Simulation summary

r2SCAN+rVV10 predicts that Fe6 cluster on Ta(110) (lowest-energy 3D or upright configuration) has a shortest Fe-Fe distance within the cluster of 2.39 Å, a shortest distance to a surface Ta atom of 2.43 Å, a net Bader charge on the cluster of -1.37 e, a net Hirshfeld spin moment on the cluster of 17.4 μB and an adhesion energy against the free cluster frozen in this shape (positive if bound) of 15.41 eV.
RPBE//r2SCAN+rVV10 predicts that the reaction Sc(PEt3)* + PEt3(g) → Sc(PEt3)2* at a top Sc atom (originally bonded to 5 F) on ScF3(100) at its fivefold site (1.62 nm² cell) (remark: not checked against measurements; a state may be metastable; includes a rearrangement of the surface) has a reaction energy of the ligand's uptake of 2.79 eV.
GGA-PBEsol gives cation–anion codoped Pca2₁ Hf₀.₅Zr₀.₅O₂ (Al on 6.25% of cation sites, H on 3.12% of anion sites) (cell and ions relaxed to zero stress, single Hf₁₅Zr₁₅Al₂O₆₂H₂ SQS cell, single-domain state, 1 along the long axis, 3 along P measured from the fluorite phase) (remark: not checked against measurements) a piezoelectric constant e33 of -1.48 C/m², a piezoelectric constant e31 of -1.51 C/m², a piezoelectric constant e32 of -1.49 C/m², a piezoelectric constant e15 of -0.26 C/m² and a piezoelectric constant e24 of 0.78 C/m².
r2SCAN+rVV10 predicts that TiO₂(001) (anatase, initially bare) after HF adsorption to a surface coverage of 0.8 per square nanometer (surface area of 1.28 nm² per cell) (remark: a rebuilt layer, which a real surface needn't reach; the starting surface has a lower form) has a highest occupied level of the slab's upper half (relative to vacuum) of -7.47 eV and a lowest unoccupied level of the slab's upper half (relative to vacuum) of -4.92 eV.